Formula & System & Method & Remark & Thermochemical threshold energy at 0 K [eV] \\
\hline
Ag⁻ + S channel of DEA to gaseous AgS & - & B2GP-PLYP-D3(BJ)//ωB97X-D3(BJ) & not checked against measurements & 1.07 \\
the gas-phase dissociative electron attachment e⁻ + InF(NH2)2 → InF(NH2) + NH2⁻ & - & PBE0-D3(BJ)//ωB97X-D3(BJ) & not checked against measurements & 2.29 \\
fragmentation of the vapor-phase pyridine complex AlH$_{3}$(C5H5N) on electron capture into H⁻ and AlH$_{2}$(C5H5N) & py: pyridine & B2GP-PLYP-D3(BJ)//ωB97X-D3(BJ) & not checked against measurements & 2.92 \\
gas-phase DEA reaction CH$_{2}$FCN + e⁻ → CHFCN + H⁻ & parent molecule: fluoroacetonitrile & PBE0-D3(BJ)//ωB97X-D3(BJ) & not checked against measurements & 3.10 \\
gas-phase dissociative electron attachment e⁻ + PMe2(NEt2) → PMe(NEt2)⁻ + CH3 & - & ωB97M-V//ωB97X-D3(BJ) & not checked against measurements & 2.44 \\
gas-phase dissociative ionization e⁻ + InMe2(CH2Ph) → InMe(CH2Ph)⁺ + CH3 + 2 e⁻ & - & B2GP-PLYP-D3(BJ)//ωB97X-D3(BJ) & not checked against measurements & 8.30 \\
reaction IrCl(NH$_{2}$)(g) + e⁻ → IrCl⁺(g) + NH$_{2}$(g) + 2e⁻ & - & B2GP-PLYP-D3(BJ)//ωB97X-D3(BJ) & not checked against measurements; a ground state's spin is unsure; spin-contaminated & 12.51 \\
the gas-phase dissociative ionization e⁻ + MoF5(OH) → MoF5 + OH⁺ + 2 e⁻ & - & CCSD(T)//ωB97X-D3(BJ) & not checked against measurements; some of this molecule's thresholds have a large triples correction & 15.79 \\
gas-phase dissociative ionization e⁻ + InMe2(SH) → InMe(SH)⁺ + CH3 + 2 e⁻ & - & r2SCAN-D4//ωB97X-D3(BJ) & not checked against measurements & 9.01 \\
electron-impact polar dissociation of Zn(SH) gas to SH⁻ + Zn⁺ & - & B2GP-PLYP-D3(BJ)//ωB97X-D3(BJ) & not checked against measurements & 8.31 \\
gas-phase dissociative electron attachment e⁻ + AlCpMe2 → AlMe2 + Cp⁻ & - & B2GP-PLYP-D3(BJ)//ωB97X-D3(BJ) & not checked against measurements & 1.54 \\
e⁻ + C$_{4}$H$_{2}$ → [C$_{2}$H]⁻ + C$_{2}$H (DEA, gas phase) & parent molecule: butadiyne & CCSD(T)//ωB97X-D3(BJ) & not checked against measurements & 3.95 \\